Simulation summary

Task: estimate the r²SCAN+rVV10 result for Ge4S7Sb2 in R-3m.
Answer: enthalpy of formation -0.26 eV/atom

Task: estimate the DFT-PBEsol result for Sc2Ge2S7 in C2/m.
Answer: enthalpy of formation -0.89 eV/atom

Q: What does DFT-HSE06 give for MnRbTe2 in I-4m2 (remark: doubtful: it includes the strain energy of another functional's geometry)?
A: The enthalpy of formation is -0.66 eV/atom.

Q: What does DFT-r2SCAN give for AsC3In5 in P6_3mc?
A: The enthalpy of formation is 0.66 eV/atom.

Q: What does MACE-MPA-0 (machine-learned potential) give for HfN2S2Y2 in I4/mmm?
A: The enthalpy of formation is -1.78 eV/atom.

Q: What does PET-OMAD-S (machine-learned potential) give for Nb2S2SeTe in Pm (remark: doubtful: it includes the strain energy of another functional's geometry)?
A: The enthalpy of formation is -0.89 eV/atom.

Task: estimate the DFT-HSE06 result for Ba2Al2O5 in P4/mmm.
Answer: enthalpy of formation -2.89 eV/atom

Q: What does r²SCAN+D3(BJ) give for C20H28Se4 in P-1?
A: The enthalpy of formation is -0.06 eV/atom.